Relaxed structures from a DFT study of the reaction O-Zr(NMe2)3* + H2S → O-Zr(NMe2)2(SH)* + HNMe2 (co-reactant's ligand exchange; following O-H* + Zr(NMe2)4 → O-Zr(NMe2)3* + HNMe2; the grafted Zr is bonded to one O and one OH of the surface) on α-cristobalite SiO2(101) with 4.9 single silanols per nm²

They can include metastable forms, forms that only their symmetry keeps from distorting, and reference structures, such as a clean host or a free molecule. Many lattices were held, and may come from another functional. Learned potentials proposed many of the starting structures, and made any amorphous part.

A slab (6 C, 33 H, 3 N, 64 O, 32 Si and 1 Zr atoms), relaxed in r2SCAN+rVV10 with the first 40 atoms held:
139
Lattice="12.8567 0 0 -2.0524 12.6918 0 0 0 25" pbc="T T F"
H 7.08 2.814 6
H 3.353 5.987 6
H -0.375 9.16 6
H 8.755 12.333 6
H 1.73 0.184 6.474
H 10.859 3.357 6.474
H 7.132 6.53 6.474
H 3.405 9.703 6.474
O 5.86 1.102 7.332
O 2.133 4.275 7.332
O 11.262 7.448 7.332
O 7.535 10.621 7.332
Si 6.589 2.542 7.355
Si 2.862 5.715 7.355
Si -0.866 8.888 7.355
Si 8.264 12.061 7.355
Si 2.254 0.294 7.843
O 9.266 0.518 7.774
Si 11.383 3.467 7.843
O 5.539 3.691 7.774
Si 7.656 6.64 7.843
O 1.812 6.864 7.774
Si 3.929 9.813 7.843
O 10.942 10.037 7.774
O 0 2.816 7.898
O 9.129 5.989 7.898
O 5.402 9.162 7.898
O 1.675 12.335 7.898
Si 5.232 0.017 8.345
O 2.383 1.84 8.29
Si 1.505 3.19 8.345
O 11.512 5.013 8.29
Si 10.634 6.363 8.345
O 7.785 8.186 8.29
Si 6.907 9.536 8.345
O 4.058 11.358 8.29
O 7.806 2.577 8.414
O 4.078 5.75 8.414
O 0.351 8.923 8.414
O 9.48 12.096 8.414
Si 9.108 1.72 8.853
O 10.409 2.678 8.867
Si 5.379 4.893 8.853
O 6.681 5.85 8.866
Si 1.651 8.063 8.852
O 2.953 9.021 8.867
Si 10.78 11.238 8.854
O -0.775 12.193 8.866
O 5.228 0.682 9.816
O 1.527 3.831 9.822
O 10.662 7.004 9.824
O 6.909 10.185 9.826
O 1.466 7.452 10.336
O 10.57 10.663 10.349
O 8.938 1.147 10.358
O 5.195 4.319 10.353
O 0.077 2.161 11.243
O 9.188 5.343 11.226
O 5.464 8.515 11.24
O 1.722 11.709 11.209
Si 4.543 0.441 11.258
Si 0.856 3.584 11.263
Si 9.982 6.756 11.259
Si 6.254 9.927 11.274
O 3.546 1.65 11.635
O -0.175 4.79 11.583
O 8.963 7.965 11.588
O 5.229 11.12 11.655
Si 9.409 1.368 11.894
Si 5.659 4.534 11.89
Si 1.93 7.692 11.87
Si 11.073 10.857 11.879
O -0.316 10.234 12.087
O 10.875 0.765 12.182
O 7.131 3.922 12.155
O 3.4 7.083 12.152
O 2.055 9.262 12.192
O 9.51 2.934 12.274
O 5.788 6.103 12.26
Si 1.231 10.648 12.35
O -1.669 12.421 12.268
O 5.742 0.467 12.354
Si 12.435 1.123 12.393
O 2.002 3.624 12.397
Si 8.676 4.312 12.375
O 11.132 6.769 12.398
Si 4.945 7.473 12.378
O 7.424 9.952 12.392
Si -0.393 5.91 12.734
Si 8.745 9.083 12.741
Si 5.001 12.305 12.725
O 8.34 0.582 12.829
Si 3.324 2.771 12.802
O 4.607 3.766 12.842
O 0.871 6.915 12.822
O 10.02 10.074 12.835
O 8.915 5.012 13.832
O 5.183 8.162 13.841
O 1.531 11.289 13.775
O -0.156 1.804 13.852
H 6.103 8.151 14.147
H 0.768 1.801 14.153
O 2.989 2.121 14.231
H 9.829 4.978 14.153
O -0.73 5.182 14.155
O 8.392 8.352 14.156
O 4.625 11.679 14.207
H -0.344 4.31 14.303
H 8.731 7.457 14.282
H 4.947 10.793 14.423
H 6.322 1.594 14.463
H 3.712 1.699 14.843
H -0.374 12.456 15.07
H 5.796 2.949 15.448
C 6.008 1.87 15.469
Zr 2.41 11.726 15.522
N 4.82 1.124 15.887
H 2.115 8.833 15.981
H -1.297 11.282 16.022
H 3.788 8.258 16.072
C -0.53 12.071 16.082
H 6.857 1.715 16.152
C 3.057 8.936 16.535
N 3.508 10.314 16.515
N 0.712 11.562 16.638
H 1.108 0.197 16.694
H 5.57 9.916 16.818
H 4.09 2.773 17.003
C 4.322 1.706 17.139
C 4.745 10.52 17.234
H 5.051 11.571 17.189
H 3.417 1.194 17.467
H 2.872 8.588 17.564
H 5.07 1.636 17.944
H -0.22 10.193 17.952
C 0.52 11.009 17.959
H 4.651 10.244 18.296
H 1.462 10.617 18.35
H 0.149 11.771 18.664

A slab (6 C, 33 H, 3 N, 64 O, 32 Si and 1 Zr atoms), relaxed in r2SCAN+rVV10 with the first 40 atoms held:
139
Lattice="12.8567 0 0 -2.0524 12.6918 0 0 0 25" pbc="T T F"
H 7.08 2.814 6
H 3.353 5.987 6
H -0.375 9.16 6
H 8.755 12.333 6
H 1.73 0.184 6.474
H 10.859 3.357 6.474
H 7.132 6.53 6.474
H 3.405 9.703 6.474
O 5.86 1.102 7.332
O 2.133 4.275 7.332
O 11.262 7.448 7.332
O 7.535 10.621 7.332
Si 6.589 2.542 7.355
Si 2.862 5.715 7.355
Si -0.866 8.888 7.355
Si 8.264 12.061 7.355
Si 2.254 0.294 7.843
O 9.266 0.518 7.774
Si 11.383 3.467 7.843
O 5.539 3.691 7.774
Si 7.656 6.64 7.843
O 1.812 6.864 7.774
Si 3.929 9.813 7.843
O 10.942 10.037 7.774
O 0 2.816 7.898
O 9.129 5.989 7.898
O 5.402 9.162 7.898
O 1.675 12.335 7.898
Si 5.232 0.017 8.345
O 2.383 1.84 8.29
Si 1.505 3.19 8.345
O 11.512 5.013 8.29
Si 10.634 6.363 8.345
O 7.785 8.186 8.29
Si 6.907 9.536 8.345
O 4.058 11.358 8.29
O 7.806 2.577 8.414
O 4.078 5.75 8.414
O 0.351 8.923 8.414
O 9.48 12.096 8.414
Si 9.108 1.72 8.853
O 10.408 2.677 8.867
Si 5.379 4.893 8.853
O 6.681 5.85 8.865
Si 1.651 8.063 8.852
O 2.953 9.021 8.867
Si 10.78 11.238 8.853
O -0.775 12.193 8.867
O 5.227 0.682 9.816
O 1.527 3.83 9.823
O 10.661 7.004 9.825
O 6.912 10.185 9.826
O 1.467 7.454 10.337
O 10.568 10.662 10.348
O 8.937 1.144 10.357
O 5.195 4.321 10.353
O 0.072 2.165 11.246
O 9.188 5.345 11.232
O 5.466 8.513 11.238
O 1.719 11.71 11.208
Si 4.541 0.44 11.257
Si 0.856 3.586 11.265
Si 9.982 6.757 11.261
Si 6.255 9.926 11.272
O 3.546 1.651 11.635
O -0.17 4.796 11.582
O 8.965 7.968 11.589
O 5.228 11.119 11.649
Si 9.409 1.366 11.893
Si 5.659 4.535 11.891
Si 1.93 7.696 11.871
Si 11.071 10.859 11.877
O -0.319 10.233 12.084
O 10.874 0.762 12.181
O 7.13 3.922 12.153
O 3.401 7.086 12.153
O 2.055 9.266 12.193
O 9.509 2.931 12.27
O 5.788 6.104 12.263
Si 1.227 10.65 12.349
O -1.668 12.424 12.261
O 5.741 0.462 12.353
Si 12.434 1.123 12.393
O 2.001 3.622 12.401
Si 8.676 4.31 12.378
O 11.133 6.771 12.399
Si 4.946 7.475 12.378
O 7.422 9.952 12.393
Si -0.391 5.913 12.736
Si 8.746 9.086 12.742
Si 5 12.301 12.721
O 8.338 0.579 12.827
Si 3.326 2.77 12.803
O 4.607 3.768 12.841
O 0.872 6.921 12.826
O 10.017 10.079 12.836
O 8.912 5.002 13.838
O 5.183 8.168 13.839
O 1.52 11.294 13.775
O -0.159 1.796 13.855
H 6.101 8.153 14.149
H 0.763 1.79 14.16
O 2.996 2.12 14.233
H 9.824 4.963 14.164
O -0.729 5.185 14.156
O 8.393 8.356 14.158
O 4.626 11.667 14.201
H -0.331 4.319 14.312
H 8.746 7.468 14.292
H 6.331 1.583 14.427
H 4.939 10.774 14.404
H 3.721 1.692 14.834
H -0.39 12.438 15.1
C 6.027 1.862 15.435
H 5.808 2.94 15.41
Zr 2.423 11.715 15.514
N 4.849 1.111 15.872
H 2.002 8.905 15.931
H 3.631 8.211 15.982
H 6.884 1.716 16.109
H -1.298 11.323 16.134
C -0.513 12.096 16.132
C 2.957 8.926 16.472
N 3.508 10.27 16.478
H 1.166 0.254 16.727
H 5.535 9.701 16.722
N 0.739 11.582 16.658
H 4.122 2.769 16.977
C 4.361 1.705 17.122
C 4.771 10.357 17.174
H 5.157 11.382 17.151
H 3.462 1.193 17.466
H 2.759 8.568 17.495
H 5.117 1.648 17.92
H -0.166 10.26 18.038
C 0.583 11.067 18
H 4.677 10.056 18.229
H 1.532 10.674 18.37
H 0.245 11.852 18.696

A slab (4 C, 28 H, 2 N, 64 O, 1 S, 32 Si and 1 Zr atoms), relaxed in r2SCAN+rVV10 with the first 40 atoms held:
132
Lattice="12.8567 0 0 -2.0524 12.6918 0 0 0 25" pbc="T T F"
H 7.08 2.814 6
H 3.353 5.987 6
H -0.375 9.16 6
H 8.755 12.333 6
H 1.73 0.184 6.474
H 10.859 3.357 6.474
H 7.132 6.53 6.474
H 3.405 9.703 6.474
O 5.86 1.102 7.332
O 2.133 4.275 7.332
O 11.262 7.448 7.332
O 7.535 10.621 7.332
Si 6.589 2.542 7.355
Si 2.862 5.715 7.355
Si -0.866 8.888 7.355
Si 8.264 12.061 7.355
Si 2.254 0.294 7.843
O 9.266 0.518 7.774
Si 11.383 3.467 7.843
O 5.539 3.691 7.774
Si 7.656 6.64 7.843
O 1.812 6.864 7.774
Si 3.929 9.813 7.843
O 10.942 10.037 7.774
O 0 2.816 7.898
O 9.129 5.989 7.898
O 5.402 9.162 7.898
O 1.675 12.335 7.898
Si 5.232 0.017 8.345
O 2.383 1.84 8.29
Si 1.505 3.19 8.345
O 11.512 5.013 8.29
Si 10.634 6.363 8.345
O 7.785 8.186 8.29
Si 6.907 9.536 8.345
O 4.058 11.358 8.29
O 7.806 2.577 8.414
O 4.078 5.75 8.414
O 0.351 8.923 8.414
O 9.48 12.096 8.414
Si 9.107 1.719 8.856
O 10.408 2.676 8.866
Si 5.379 4.894 8.852
O 6.681 5.85 8.865
Si 1.651 8.064 8.852
O 2.953 9.022 8.865
Si 10.779 11.237 8.854
O -0.775 12.193 8.866
O 5.222 0.658 9.831
O 1.514 3.835 9.821
O 10.66 7.009 9.822
O 6.94 10.195 9.815
O 1.47 7.462 10.34
O 10.565 10.657 10.346
O 8.927 1.149 10.362
O 5.197 4.326 10.354
O 9.212 5.335 11.231
O 5.452 8.531 11.187
Si 6.253 9.937 11.243
Si 4.549 0.442 11.284
O 0.072 2.166 11.252
Si 0.845 3.592 11.263
Si 9.986 6.759 11.26
O 1.694 11.73 11.272
O 3.576 1.677 11.649
O -0.181 4.799 11.592
O 8.954 7.959 11.588
O 5.233 11.143 11.581
Si 9.399 1.359 11.9
Si 5.672 4.561 11.885
Si 1.936 7.705 11.873
Si 11.057 10.852 11.879
O 7.138 3.942 12.148
O -0.336 10.219 12.093
O 10.869 0.755 12.168
O 5.806 6.133 12.238
O 3.411 7.104 12.15
O 2.05 9.275 12.206
O 9.501 2.922 12.287
Si 4.958 7.501 12.346
O -1.675 12.418 12.258
O 5.744 0.447 12.388
Si 12.426 1.117 12.391
O 2.003 3.641 12.384
Si 8.687 4.312 12.382
O 11.142 6.791 12.393
O 7.402 9.947 12.382
Si 1.201 10.645 12.387
Si -0.39 5.926 12.74
Si 8.725 9.081 12.735
Si 5.008 12.273 12.711
O 8.337 0.562 12.838
Si 3.338 2.816 12.788
O 4.612 3.813 12.844
O 0.884 6.92 12.826
O 9.995 10.075 12.83
O 8.921 5.018 13.835
O 5.222 8.226 13.788
O 1.463 11.245 13.841
O -0.18 1.787 13.856
H 6.139 8.182 14.103
O 8.354 8.353 14.148
O 4.672 11.511 14.141
H 0.735 1.777 14.176
O 2.981 2.188 14.232
H 9.827 4.97 14.176
O -0.735 5.22 14.168
H 4.954 10.585 14.216
H 8.713 7.469 14.297
H -0.311 4.376 14.364
H 3.712 1.905 14.834
H 6.298 1.349 15.196
H 2.027 0.095 15.517
H 3.385 7.835 15.543
Zr 2.543 11.475 15.512
H 1.839 8.703 15.562
S 5.32 1.149 16.096
C 2.786 8.567 16.101
N 3.486 9.833 16.237
H 5.441 9.048 16.435
C -0.113 12.395 16.536
H -1.047 11.817 16.59
C 4.743 9.731 16.944
N 1.034 11.567 16.866
H 5.222 10.712 17.021
H 2.541 8.136 17.084
H 1.846 0.561 17.219
H 4.601 9.346 17.966
C 0.92 10.986 18.186
H 0.004 10.382 18.275
H 1.779 10.344 18.393
H 0.876 11.762 18.964

A slab (4 C, 28 H, 2 N, 64 O, 1 S, 32 Si and 1 Zr atoms), relaxed in r2SCAN+rVV10 with the first 40 atoms held:
132
Lattice="12.8567 0 0 -2.0524 12.6918 0 0 0 25" pbc="T T F"
H 7.08 2.814 6
H 3.353 5.987 6
H -0.375 9.16 6
H 8.755 12.333 6
H 1.73 0.184 6.474
H 10.859 3.357 6.474
H 7.132 6.53 6.474
H 3.405 9.703 6.474
O 5.86 1.102 7.332
O 2.133 4.275 7.332
O 11.262 7.448 7.332
O 7.535 10.621 7.332
Si 6.589 2.542 7.355
Si 2.862 5.715 7.355
Si -0.866 8.888 7.355
Si 8.264 12.061 7.355
Si 2.254 0.294 7.843
O 9.266 0.518 7.774
Si 11.383 3.467 7.843
O 5.539 3.691 7.774
Si 7.656 6.64 7.843
O 1.812 6.864 7.774
Si 3.929 9.813 7.843
O 10.942 10.037 7.774
O 0 2.816 7.898
O 9.129 5.989 7.898
O 5.402 9.162 7.898
O 1.675 12.335 7.898
Si 5.232 0.017 8.345
O 2.383 1.84 8.29
Si 1.505 3.19 8.345
O 11.512 5.013 8.29
Si 10.634 6.363 8.345
O 7.785 8.186 8.29
Si 6.907 9.536 8.345
O 4.058 11.358 8.29
O 7.806 2.577 8.414
O 4.078 5.75 8.414
O 0.351 8.923 8.414
O 9.48 12.096 8.414
Si 9.107 1.719 8.857
O 10.409 2.675 8.866
Si 5.379 4.894 8.85
O 6.681 5.85 8.864
Si 1.651 8.064 8.852
O 2.953 9.021 8.865
Si 10.779 11.237 8.854
O -0.775 12.193 8.866
O 5.225 0.652 9.832
O 1.518 3.829 9.824
O 10.661 7.009 9.821
O 6.934 10.197 9.816
O 5.196 4.325 10.35
O 1.47 7.459 10.34
O 10.564 10.66 10.347
O 8.924 1.153 10.363
O 0.069 2.159 11.25
O 9.214 5.331 11.225
O 5.441 8.538 11.188
Si 6.247 9.942 11.245
Si 4.549 0.443 11.285
Si 0.844 3.584 11.264
Si 9.986 6.756 11.258
O 1.688 11.733 11.279
O 3.578 1.684 11.635
O -0.182 4.792 11.589
O 8.952 7.954 11.585
O 5.23 11.149 11.59
Si 9.393 1.36 11.904
Si 5.673 4.566 11.879
Si 1.932 7.702 11.874
Si 11.052 10.85 11.881
O 7.137 3.944 12.141
O -0.341 10.218 12.097
O 10.862 0.753 12.167
O 5.809 6.139 12.226
O 3.408 7.103 12.153
O 2.045 9.272 12.204
O 9.499 2.923 12.293
Si 4.955 7.502 12.344
O -1.682 12.415 12.268
O 5.736 0.45 12.394
Si 12.418 1.114 12.391
O 1.993 3.627 12.397
Si 8.684 4.313 12.38
O 11.14 6.786 12.392
O 7.399 9.943 12.382
Si 1.196 10.642 12.389
Si -0.393 5.918 12.737
Si 8.72 9.075 12.734
Si 5.001 12.279 12.723
O 8.333 0.562 12.84
Si 3.344 2.817 12.78
O 4.606 3.828 12.836
O 0.88 6.915 12.824
O 9.991 10.069 12.83
O 8.916 5.032 13.827
O 5.221 8.218 13.79
O 1.457 11.234 13.847
O -0.191 1.791 13.854
H 6.141 8.177 14.099
O 8.352 8.34 14.144
O 4.657 11.511 14.147
H 0.722 1.77 14.179
O 3.023 2.176 14.228
H 9.819 4.976 14.175
O -0.733 5.205 14.163
H 4.955 10.59 14.222
H -0.338 4.341 14.332
H 8.695 7.448 14.277
H 3.788 1.87 14.772
H 3.367 7.807 15.508
H 1.815 8.663 15.539
Zr 2.519 11.448 15.528
H 2.097 0.159 15.558
S 5.455 1.108 15.985
C 2.762 8.525 16.077
N 3.452 9.794 16.236
H 5.412 9.019 16.422
H -1.061 11.847 16.51
C -0.104 12.391 16.541
C 4.708 9.686 16.944
N 0.997 11.503 16.869
H 4.642 1.336 17.029
H 5.18 10.669 17.043
H 2.52 8.076 17.053
H 1.846 0.513 17.278
H 4.566 9.278 17.957
H -0.128 10.238 18.129
C 0.799 10.832 18.133
H 1.637 10.165 18.343
H 0.718 11.552 18.962

A slab (4 C, 28 H, 2 N, 64 O, 1 S, 32 Si and 1 Zr atoms), relaxed in r2SCAN+rVV10 with the first 40 atoms held:
132
Lattice="12.8567 0 0 -2.0524 12.6918 0 0 0 25" pbc="T T F"
H 7.08 2.814 6
H 3.353 5.987 6
H -0.375 9.16 6
H 8.755 12.333 6
H 1.73 0.184 6.474
H 10.859 3.357 6.474
H 7.132 6.53 6.474
H 3.405 9.703 6.474
O 5.86 1.102 7.332
O 2.133 4.275 7.332
O 11.262 7.448 7.332
O 7.535 10.621 7.332
Si 6.589 2.542 7.355
Si 2.862 5.715 7.355
Si -0.866 8.888 7.355
Si 8.264 12.061 7.355
Si 2.254 0.294 7.843
O 9.266 0.518 7.774
Si 11.383 3.467 7.843
O 5.539 3.691 7.774
Si 7.656 6.64 7.843
O 1.812 6.864 7.774
Si 3.929 9.813 7.843
O 10.942 10.037 7.774
O 0 2.816 7.898
O 9.129 5.989 7.898
O 5.402 9.162 7.898
O 1.675 12.335 7.898
Si 5.232 0.017 8.345
O 2.383 1.84 8.29
Si 1.505 3.19 8.345
O 11.512 5.013 8.29
Si 10.634 6.363 8.345
O 7.785 8.186 8.29
Si 6.907 9.536 8.345
O 4.058 11.358 8.29
O 7.806 2.577 8.414
O 4.078 5.75 8.414
O 0.351 8.923 8.414
O 9.48 12.096 8.414
Si 9.108 1.72 8.853
O 10.408 2.677 8.866
Si 5.378 4.891 8.853
O 6.679 5.85 8.865
Si 1.65 8.063 8.851
O 2.953 9.02 8.866
Si 10.782 11.238 8.854
O -0.775 12.196 8.866
O 5.23 0.685 9.812
O 1.524 3.842 9.817
O 10.66 7.011 9.821
O 6.9 10.174 9.832
O 5.196 4.307 10.349
O 1.451 7.46 10.335
O 8.94 1.147 10.359
O 10.595 10.657 10.351
O 0.078 2.181 11.244
O 9.175 5.37 11.229
O 1.738 11.72 11.232
Si 4.551 0.457 11.255
Si 0.853 3.606 11.259
Si 9.977 6.778 11.257
O 5.459 8.542 11.3
Si 6.257 9.949 11.293
O 3.542 1.662 11.615
O -0.175 4.811 11.58
O 8.969 7.997 11.582
O 5.249 11.165 11.653
Si 9.424 1.387 11.888
Si 5.666 4.532 11.884
Si 1.929 7.69 11.865
Si 11.088 10.87 11.882
O 7.138 3.92 12.148
O 3.394 7.062 12.116
O -0.299 10.258 12.128
O 10.886 0.775 12.174
O 9.53 2.956 12.247
O 5.792 6.102 12.236
O 2.068 9.261 12.193
O -1.655 12.439 12.245
O 5.748 0.502 12.348
Si 12.445 1.135 12.389
O 2.008 3.649 12.387
Si 8.68 4.324 12.371
O 11.129 6.788 12.394
Si 4.93 7.459 12.393
O 7.436 9.981 12.401
Si 1.257 10.65 12.363
Si -0.4 5.927 12.735
Si 8.754 9.105 12.747
Si 5.012 12.349 12.723
O 8.356 0.616 12.84
Si 3.323 2.784 12.778
O 4.614 3.763 12.841
O 0.868 6.929 12.826
O 10.032 10.096 12.839
O 8.915 5.008 13.834
O 1.585 11.281 13.8
O -0.143 1.798 13.853
O 5.093 8.074 13.89
H 0.78 1.78 14.155
O 2.957 2.119 14.199
H 9.825 4.968 14.164
O -0.749 5.2 14.152
H 5.994 8.148 14.233
O 8.419 8.372 14.16
O 4.593 11.757 14.199
H -0.326 4.352 14.334
H 8.75 7.475 14.287
H 6.454 1.436 14.842
H 3.628 1.621 14.762
H 5.182 11.236 14.77
H -0.601 11.103 15.09
H 5.579 2.858 15.417
Zr 2.473 11.649 15.533
C 5.886 1.835 15.681
H 4.054 9.223 15.77
N 4.712 1.01 15.985
C -0.548 11.064 16.179
H 6.559 1.905 16.547
H -0.922 10.085 16.51
N 0.814 11.288 16.63
H -1.227 11.829 16.585
S 4.153 10.157 16.738
H 3.727 2.685 16.829
C 3.969 1.642 17.081
H 3.035 1.112 17.265
H 4.557 1.657 18.009
C 0.92 11.199 18.077
H 0.667 10.19 18.431
H 1.939 11.416 18.415
H 0.242 11.912 18.569

A slab (4 C, 28 H, 2 N, 64 O, 1 S, 32 Si and 1 Zr atoms), relaxed in r2SCAN+rVV10 with the first 40 atoms held:
132
Lattice="12.8567 0 0 -2.0524 12.6918 0 0 0 25" pbc="T T F"
H 7.08 2.814 6
H 3.353 5.987 6
H -0.375 9.16 6
H 8.755 12.333 6
H 1.73 0.184 6.474
H 10.859 3.357 6.474
H 7.132 6.53 6.474
H 3.405 9.703 6.474
O 5.86 1.102 7.332
O 2.133 4.275 7.332
O 11.262 7.448 7.332
O 7.535 10.621 7.332
Si 6.589 2.542 7.355
Si 2.862 5.715 7.355
Si -0.866 8.888 7.355
Si 8.264 12.061 7.355
Si 2.254 0.294 7.843
O 9.266 0.518 7.774
Si 11.383 3.467 7.843
O 5.539 3.691 7.774
Si 7.656 6.64 7.843
O 1.812 6.864 7.774
Si 3.929 9.813 7.843
O 10.942 10.037 7.774
O 0 2.816 7.898
O 9.129 5.989 7.898
O 5.402 9.162 7.898
O 1.675 12.335 7.898
Si 5.232 0.017 8.345
O 2.383 1.84 8.29
Si 1.505 3.19 8.345
O 11.512 5.013 8.29
Si 10.634 6.363 8.345
O 7.785 8.186 8.29
Si 6.907 9.536 8.345
O 4.058 11.358 8.29
O 7.806 2.577 8.414
O 4.078 5.75 8.414
O 0.351 8.923 8.414
O 9.48 12.096 8.414
Si 9.109 1.721 8.849
Si 10.781 11.239 8.85
O 10.408 2.678 8.866
Si 5.377 4.89 8.85
O 6.679 5.848 8.866
Si 1.652 8.063 8.851
O 2.953 9.023 8.867
O -0.774 12.194 8.866
O 5.256 0.689 9.815
O 1.535 3.846 9.816
O 10.631 7.006 9.828
O 6.904 10.165 9.835
O 8.948 1.131 10.348
O 5.176 4.283 10.333
O 1.474 7.459 10.339
O 10.584 10.66 10.344
Si 4.563 0.446 11.247
O 0.069 2.204 11.235
O 1.753 11.709 11.18
Si 0.863 3.618 11.259
O 9.175 5.403 11.306
Si 9.982 6.808 11.292
O 5.472 8.54 11.335
Si 6.28 9.939 11.303
O 3.554 1.644 11.616
O -0.147 4.833 11.585
O 8.993 8.038 11.636
O 5.262 11.159 11.649
Si 9.444 1.392 11.869
Si 5.677 4.504 11.857
Si 1.958 7.691 11.868
Si -1.754 10.891 11.861
O 7.14 3.862 12.082
O 3.419 7.063 12.142
O -0.288 10.251 12.074
O 10.899 0.764 12.165
O 9.555 2.961 12.203
O 5.814 6.074 12.189
O 2.095 9.268 12.185
O -1.614 12.463 12.203
Si 1.26 10.645 12.308
O 5.737 0.46 12.376
Si 12.457 1.141 12.372
O 2.02 3.633 12.386
Si 8.664 4.302 12.384
O 11.166 6.814 12.394
Si 4.97 7.429 12.413
O 7.455 10.003 12.408
Si -0.374 5.946 12.745
Si 5.038 12.352 12.704
O 8.366 0.633 12.825
Si 3.337 2.774 12.772
O 4.629 3.749 12.834
O 0.896 6.948 12.836
Si 8.791 9.16 12.797
O 10.064 10.155 12.854
O 1.563 11.312 13.739
O -0.136 1.791 13.843
O 8.774 4.874 13.894
O 5.33 7.936 13.906
H 0.787 1.779 14.143
O 2.98 2.11 14.199
H 9.648 5.128 14.216
O -0.694 5.219 14.165
O 4.699 11.738 14.213
H -0.356 4.325 14.294
O 8.62 8.517 14.27
H 7.778 8.079 14.445
H 4.725 8.394 14.518
H 5.406 11.235 14.639
H 3.652 1.588 14.725
H 6.545 1.396 14.891
H -0.498 10.538 15.181
H 5.591 2.792 15.398
Zr 2.52 11.576 15.432
C 5.921 1.785 15.694
N 4.769 0.919 15.959
S 4.087 9.732 16.272
C -0.347 10.528 16.261
H 6.55 1.895 16.589
H -0.474 9.496 16.619
N 0.968 11.042 16.597
H -1.134 11.137 16.726
H 3.712 2.54 16.824
C 3.991 1.503 17.058
H 3.263 9.05 17.078
H 3.073 0.937 17.224
H 4.57 1.522 17.994
C 1.216 11.032 18.027
H 2.207 11.442 18.261
H 1.18 10.009 18.432
H 0.472 11.635 18.568

A slab (4 C, 28 H, 2 N, 64 O, 1 S, 32 Si and 1 Zr atoms), relaxed in r2SCAN+rVV10 with the first 40 atoms held:
132
Lattice="12.8567 0 0 -2.0524 12.6918 0 0 0 25" pbc="T T F"
H 7.08 2.814 6
H 3.353 5.987 6
H -0.375 9.16 6
H 8.755 12.333 6
H 1.73 0.184 6.474
H 10.859 3.357 6.474
H 7.132 6.53 6.474
H 3.405 9.703 6.474
O 5.86 1.102 7.332
O 2.133 4.275 7.332
O 11.262 7.448 7.332
O 7.535 10.621 7.332
Si 6.589 2.542 7.355
Si 2.862 5.715 7.355
Si -0.866 8.888 7.355
Si 8.264 12.061 7.355
Si 2.254 0.294 7.843
O 9.266 0.518 7.774
Si 11.383 3.467 7.843
O 5.539 3.691 7.774
Si 7.656 6.64 7.843
O 1.812 6.864 7.774
Si 3.929 9.813 7.843
O 10.942 10.037 7.774
O 0 2.816 7.898
O 9.129 5.989 7.898
O 5.402 9.162 7.898
O 1.675 12.335 7.898
Si 5.232 0.017 8.345
O 2.383 1.84 8.29
Si 1.505 3.19 8.345
O 11.512 5.013 8.29
Si 10.634 6.363 8.345
O 7.785 8.186 8.29
Si 6.907 9.536 8.345
O 4.058 11.358 8.29
O 7.806 2.577 8.414
O 4.078 5.75 8.414
O 0.351 8.923 8.414
O 9.48 12.096 8.414
Si 9.108 1.722 8.85
Si 1.644 8.06 8.843
O 10.409 2.676 8.867
Si 5.377 4.894 8.858
O 6.681 5.848 8.865
O 2.952 9.013 8.869
Si 10.787 11.238 8.855
O -0.775 12.202 8.864
O 5.244 0.698 9.804
O 1.547 3.837 9.822
O 10.646 7.014 9.821
O 6.896 10.143 9.849
O 1.383 7.419 10.299
O 8.941 1.142 10.354
O 5.186 4.339 10.365
O 10.647 10.66 10.357
Si 4.575 0.418 11.24
O 0.095 2.169 11.221
O 9.194 5.369 11.249
O 1.796 11.67 11.186
Si 0.879 3.586 11.262
Si 9.991 6.78 11.274
Si 6.296 9.904 11.33
O 5.511 8.493 11.368
O 3.54 1.59 11.629
O -0.148 4.783 11.599
O 8.99 7.995 11.632
O 5.272 11.118 11.691
Si 1.926 7.626 11.804
Si 9.449 1.386 11.874
Si 5.667 4.524 11.905
Si -1.7 10.881 11.884
O 3.384 6.952 11.953
O 10.909 0.763 12.146
O 7.144 3.909 12.114
O 2.115 9.193 12.108
O 9.544 2.951 12.239
O -0.23 10.275 12.156
O -1.601 12.454 12.242
O 5.778 0.479 12.328
O 5.765 6.075 12.349
Si 1.351 10.6 12.338
Si 12.464 1.129 12.369
O 2.027 3.593 12.404
Si 8.682 4.314 12.373
O 11.165 6.777 12.384
Si 4.865 7.422 12.407
O 7.487 9.966 12.422
Si -0.381 5.907 12.744
Si 5.047 12.349 12.7
O 8.395 0.602 12.834
Si 3.344 2.728 12.772
O 4.634 3.697 12.841
O 0.894 6.903 12.823
Si 8.83 9.124 12.791
O 10.092 10.131 12.839
O -0.152 1.808 13.834
O 1.808 11.19 13.752
O 8.857 4.967 13.851
O 4.89 8.101 13.875
H 0.765 1.78 14.149
O 2.984 2.057 14.209
H 9.763 5.078 14.172
O -0.72 5.192 14.166
O 4.696 11.791 14.228
H -0.367 4.307 14.313
H 8.244 7.628 14.344
O 8.71 8.467 14.264
H 4.097 8.07 14.444
H 3.519 1.343 14.592
H 5.439 11.668 14.836
H 1.147 8.573 15.026
H 6.181 9.994 15.389
Zr 2.883 11.049 15.47
H -0.021 11.89 15.53
S 2.216 8.651 15.837
H 1.967 0.802 16.289
C 5.89 10.052 16.444
C 0.331 12.48 16.381
N 1.79 12.514 16.413
N 4.562 10.605 16.607
H 5.94 9.019 16.82
H 6.648 10.633 16.991
H 4.024 1.733 17.29
H -0.081 12.038 17.299
C 4.337 0.694 17.465
H 5.431 0.677 17.502
C 4.126 10.517 17.994
H 3.082 10.845 18.104
H 4.172 9.483 18.367
H 3.958 0.398 18.456
H 4.734 11.152 18.655
